- gaseous Si2Br6, name: hexabromodisilane: binary-encounter-Bethe (BEB) theory on G0W0 levels//ωB97X-D3(BJ) (remark: not checked against measurements) total ionization cross section at an incident electron energy of 12 eV 1.18 Å², total ionization cross section at an incident electron energy of 15 eV 6.33 Å², total ionization cross section at an incident electron energy of 20 eV 14.5 Å², total ionization cross section at an incident electron energy of 30 eV 24.3 Å², total ionization cross section at an incident electron energy of 50 eV 30.6 Å², total ionization cross section at an incident electron energy of 70 eV 30.8 Å²
- low-cristobalite SiO2(101) carrying 4.9 single (Q³) SiOH groups per 100 Å², reaction Zn-O-H* + InMe3 → Zn-O-InMe2* + CH4 (next cycle's ligand exchange; following O-H* + ZnMe2 → O-ZnMe* + CH4 and then O-ZnMe* + H2O → O-Zn(OH)* + CH4; the grafted Zn is bonded to one O and one OH of the surface), 1.63 nm² surface cell: r2SCAN+rVV10 slab HOMO energy vs. vacuum before reaction -7.45 eV, lowest unoccupied orbital energy of the unreacted slab on the vacuum scale -1.85 eV, Δμ_z per cell at the TS relative to the surface before reaction (z along the outward normal) 0.16 e Å
- CuAu-ordered Ga0.5Al0.5As, Ir-on-Ga substitution (Ir_{Ga}), ordered alloy: DD-RSH-CAM (remark: spin-orbit coupling matters here, and is left out; less sure for a partly filled d or f shell) (+1/0) charge transition level above the VBM 0.65 eV, (+1/0) charge transition level below the CBM 1.36 eV, (0/−1) charge transition level above the VBM 1.02 eV, (0/−1) charge transition level below the CBM 1.00 eV
- amorphous Si28B24N54C8H10 cell representing SiBCN with 8 at.% H, reaction B-N + HBr → B-Br + H-N of one molecule with one B-N bond, reacting bond 1.47 Å, picked for a low product, attacked B CN(N) = 3, leaving N CN(B) = 3, angles to the bond 96°/118°, in the product: r2SCAN+rVV10 (remark: the glass is a bond-switching model; the attacked bond doesn't fully break) B···N separation of the attacked centre and the leaving atom 1.61 Å, d(B–Br) between the attacked atom and the Br from the molecule 2.15 Å, distance between the attacking molecule's bromine and the transferring hydrogen 3.44 Å, separation between the departing nitrogen and the hydrogen being transferred 1.03 Å
- F-43m ZnTe host with gallium incorporated at 3.12% of the zinc lattice positions (5.6×10²⁰ cm⁻³), periodically arranged neutral impurities, cell dimensions from r2SCAN+rVV10 for the undoped crystal, no spin-orbit interaction: LAK on r2SCAN geometries (remark: not checked against measurements) E_V(doped) − E_V(undoped) with the host cores aligned -0.010 eV, VBM spectral weight 100 %, gallium character of the valence band edge 0.3 %, VBM spin splitting (minority − majority) 0.012 eV
- α-AlF3(01-12) at its sixfold site, reaction Al(N2H4)* + 3 F* → Al vacancy + AlF3(N2H4)(g) at a top Al atom (originally bonded to 6 F), 1.92 nm² cell: HSE06-D3(BJ)//r2SCAN+rVV10 (remark: not checked against measurements; a state may be metastable) etch product desorption energy 5.93 eV
- cubic ordered In0.25Al0.75P [#215], vanadium-on-In substitution, ordered alloy: DD-RSH-CAM (remark: this method missed its lab check on levels) zero-phonon line (ZPL) for hole capture at q = -1 1.85 eV, reorganization energy for hole capture by the q = -1 defect 0.24 eV, average phonon energy ⟨ħω⟩ for hole trapping at a defect of charge -1 41 meV, lower limit on the Huang–Rhys factor for hole capture by a center of charge -1 5.8, classical barrier height E_b for nonradiative h⁺ capture at q = -1 2.72 eV, PL peak position for radiative hole capture by the -1 charge state 1.61 eV
- Sc-doped polar orthorhombic HfO2 (Pca2₁) with Sc on 6.25% of cation sites and charge-compensating vacancies on 1.56% of O sites, biaxially strained (0%) (001) film, single Hf30Sc2O63 SQS, coherent polarization reversal through the tetragonal structure: LDA (remark: not checked against measurements) transition-state energy for polarization switching, relative to the initial polar state 64.4 meV per formula unit, ΔE between final and initial polarization states, E_final − E_initial, with dopants kept on their original sites 5.3 meV per formula unit, P_s = ΔP/2 along the c axis 53.0 μC/cm2
- monoclinic ZrO2 [P21/c], C on O's site, on the O site with 3 Zr neighbours at a mean 2.09 Å, net spin 2 μB at charge +2 and 1 μB at charge +1, in a metastable form at charge +2: HISS (remark: one charge is never the lowest (negative U); the host also self-traps holes; such values missed their lab check) E_em for hole capture at q = +1 (vertical, if radiative) 2.32 eV, vertical photoionisation energy for hole release from charge state +2 4.44 eV
- Cu(dmap)2 adsorbed on Al/Cu-terminated η2-CuAl(001) (axes b < c < a), dmap: 1-dimethylamino-2-propoxide: rev-vdW-DF2 shortest Cu-Al distance (adsorbate Cu, surface Al) 2.44 Å, shortest copper-copper bond from adsorbate to surface 2.48 Å, shortest O-Al distance (adsorbate O, surface Al) 1.78 Å, shortest N-Al distance (adsorbate N, surface Al) 2.22 Å, largest C-C bond length inside the adsorbate 1.54 Å, d_max(Cu-O) within the adsorbate 2.21 Å
- amorphous In-Ga-Zn oxide (In:Ga:Zn = 5:1:3), In atom (bonded to 5 O; 3.79 Å from the defect) at interstitial H (charge +1; as a hydroxyl; nearest metals Ga at 2.5 Å, In at 2.6 Å, In at 2.6 Å, In at 2.9 Å and In at 3.1 Å): LAK on r2SCAN geometries (remark: such values missed their lab check, which had only other elements; a learned potential made the glass) ¹¹⁵In nuclear quadrupole coupling constant (C_Q) 321 MHz
- gas-phase dipolar dissociation e⁻ + Cr(CO)5(N2) → Cr(CO)4(N2)⁻ + CO⁺ + e⁻: PBE0-D3(BJ)//ωB97X-D3(BJ) (remark: not checked against measurements) thermodynamic threshold energy at 0 K 13.70 eV